Computed values

formula & system & method & remark & point-defect segregation energy from bulk MoSi2 (negative if exothermic) [eV] \\
\hline
diffusion of the pair of substitutional S and a vacancy on Si sites along the (211) twin boundary in C11b MoSi2 & - & RPBE & not checked against measurements & -1.26 \\
diffusion of the interstitial N along the coincidence interface of tetragonal MoSi2(110) with N-terminated WC-type TaN(0001) & matched at 4:9 surface cells, rotated by 0.1°, TaN strained by 2.8% and 2.5% & PBEsol & the same calculation in r2SCAN missed its lab check; an idealized interface; some host atoms leave their sites in the lowest form & -3.32 \\